DFT results

the aqueous cleavage of the Si-N bond of Si(NHSiH3)(OSiH3)(OH)-NHSiH3 (a cluster model of silicon oxynitride) by water (helped by H3PO4), 3 further explicit waters, etchant at 1 mol/L, associative path
functional: ωB97M-V/SMD//B3LYP-D4
remark: this method missed its lab check; ωB97M-V's Si-N barriers are far below those from measured etch rates
gas-phase electronic component of the free-energy barrier at 25 °C: -77.3 kJ mol⁻¹
contribution of implicit solvation to the free energy of activation at 25 °C: 47.9 kJ mol⁻¹
zero-point correction to the Gibbs free energy barrier at 25 °C: 17.8 kJ mol⁻¹
ΔH‡_thermal (25 °C, excl. ZPE): -3.8 kJ mol⁻¹
−TΔS contribution to ΔG‡ at 25 °C: 66.5 kJ mol⁻¹

reaction ScHCl2(g) + e⁻ → ScHCl⁺(g) + Cl⁻(g) + e⁻
functional: PBE0-D3(BJ)//ωB97X-D3(BJ)
remark: not checked against measurements
thermochemical threshold at 0 K: 8.57 eV

amorphous In-Ga oxide (In:Ga = 1:5), O atom (bonded to 3 Ga; 3.80 Å from the defect) at interstitial H (charge +1; as a hydroxyl; nearest metals Ga at 2.3 Å, Ga at 2.4 Å, Ga at 2.5 Å, Ga at 2.8 Å and Ga at 3.4 Å)
functional: r2SCAN
remark: such values missed their lab check; a learned potential made the glass; includes a lasting rearrangement of the glass
C_Q(¹⁷O): 4.59 MHz
quadrupole asymmetry parameter η: 0.23

interstitial hydrogen at the coincidence boundary between RhAl(110) and the O-terminated (0001) surface of α-quartz SiO2, solute coverage 1 atom per 1.25 nm², 10:6 coincidence cell, 0° rotation, SiO2 strained 0.9% and -1.1%
functional: PBEsol
remark: not checked against measurements; an idealized interface, with no sites tried inside the SiO2; the partner has distorted
minimum segregation energy over all sites, referenced to an interstitial site in bulk RhAl (negative = attractive): -1.99 eV

gas-phase dissociative electron attachment e⁻ + RhCp(CO)(PMe3) → RhCp(PMe3)⁻ + CO
functional: r²SCAN-D4//ωB97X-D3(BJ)
remark: not checked against measurements
thermochemical threshold at 0 K: 2.04 eV

amorphous SiO2 surface at a coverage of 4.1 OH per nm², N atom (in C9H24HfN3; bonded to 2 C and Hf; accepting an H bond from O) of the adsorbed product of the step O-H* + Hf(NEtMe)4 → O-Hf(NEtMe)3* + HNEtMe, surface coverage 0.69 nm⁻²
functional: PBEsol ΔSCF on r²SCAN+rVV10 geometries
remark: its lab check passed, but had no case like this; one small patch, and a learned potential made the glass; the surface is metastable, as it has a lower form; the product may have lower forms
EB(N 1s) (adsorbate-free surface E_vac = 0, calibrated to one experimental line): 403.81 eV

Si(OEt)4 adsorbed on a free sheet of graphene, molecularly adsorbed at 0.77 per nm²
functional: r²SCAN+rVV10
remark: not checked against measurements
adsorption energy E_ads (negative = exothermic): -0.75 eV

reaction Rh(cod)(Cp)* → Rh(cyclo[CCHCHCHCH])(cod)* + H* on Rh(111), cod: 1,5-cyclooctadiene
functional: optB88-vdW//rev-vdW-DF2
remark: this method puts whole depositions too far uphill
energy of reaction with all species adsorbed separately: -1.91 eV

reaction cyclo[CCCHCHCH]* → CHCHCHCC* on Al-terminated RuAl(100) precovered with 5.6 Cl per nm², slab cell with a surface area of 1.07 nm²
functional: harmonic transition-state theory on optB88-vdW//rev-vdW-DF2
remark: the same calculation in rev-vdW-DF2 missed its lab check on clean surfaces' barriers; the layer rearranges into a higher form than its reference, and a lower one may exist; the search may have missed a lower arrangement of the layer
log10 of the forward rate constant in s⁻¹ at 200 °C: -3.5
log10 of the forward rate constant in s⁻¹ at 300 °C: -0.5
log10 of the forward rate constant in s⁻¹ at 400 °C: 1.6

β-Si3N4(0001) with 6.0 OH and 6.0 NH per nm², etch step (*N)SiF3 + HCl(g) → *NH + SiClF3(g) (HCl breaking the last Si-N back bond; once the site has reacted with 2 HF), 1.50 nm² cell
functional: transition-state theory on RPBE//r²SCAN+rVV10
remark: r2SCAN+rVV10 missed its lab check on barriers; the reference surface relaxed to a lower form; the surface is metastable, as it has a lower form
log10 of the reaction rate per free site in s⁻¹ from the gas phase at 1 Torr and 25 °C: -18.1
log10 of the reaction rate per free site in s⁻¹ from the gas phase at 1 Torr and 250 °C: -9.4
log10 of the reaction rate per free site in s⁻¹ from the gas phase at 1 Torr and 600 °C: -4.7

cubic Ir2CuS4, DFT-r2SCAN optimised crystal structure
functional: LAK + Boltzmann transport with a constant relaxation time
remark: the same calculation in r2SCAN missed its lab check on Hall coefficients for a constant mean free path; the mean Hall coefficient's sign depends on the scattering that is assumed
low-field Hall coefficient R0 at T = 295 K: -0.424 ×10⁻¹⁰ m³/C

aqueous Si–N hydrolysis of the Si(NHSiH3)2F-NHSiH3 cluster model of SiN_x with water as the attacking species, associative pathway in pure water, 3 extra explicit H2O
functional: B3LYP-D4/C-PCM
remark: this method missed its lab check; ωB97M-V's Si-N barriers are far below those from measured etch rates
increase in Gibbs energy at 25 °C across the pair of points setting the barrier in ωB97M-V: 76.3 kJ mol⁻¹

gas-phase ion-pair formation e⁻ + Ta(NtBu)(NEtMe) → Ta(NEtMe)⁻ + NtBu⁺ (rearranged) + e⁻
functional: B2GP-PLYP-D3(BJ)//ωB97X-D3(BJ)
remark: not checked against measurements
thermochemical threshold at 0 K: 12.23 eV

a-In–Ga–Zn–O with cation ratio In:Ga:Zn = 1:2:1, O atom (neighbours Zn at 1.89 Å (which has 4 O), Ga at 1.90 Å (5 O), In at 2.26 Å (6 O), In at 2.29 Å (6 O)), lower-energy rearrangement of defect-free quenched sample 2, with a broadening of 1 eV, photon energies calibrated to the peak measured for ZnO
functional: r²SCAN with half a core hole
remark: not checked against measurements; a learned potential made the glass
X-ray absorption cross-section σ at O K-edge peak 1 of 5: 0.99 Mb
σ_peak (O K-edge, 2nd of 5 peaks): 0.85 Mb
O K-edge absorption cross section at the 3rd of 5 peaks: 0.76 Mb
absolute height of the 4th of 5 oxygen K-edge XAS peaks: 0.76 Mb
absolute height of the 5th of 5 oxygen K-edge XAS peaks: 0.59 Mb

V_O in a-InGaZnO4 (cooling rate 270 K/ps), 168-atom cell, configuration 1, Fermi energy at the conduction band edge, ½O2 reference
functional: HISS
remark: a learned potential made the glass; not checked against measurements
min. E_f over sites (charge state 0): 2.97 eV

reaction MoCp2* + O* → Mo(cyclo[CCHCHCHCH])(Cp)* + OH* on Mo(321)
functional: RPBE//rev-vdW-DF2
remark: this method puts whole depositions too far uphill
energy of reaction with all species adsorbed separately: -0.35 eV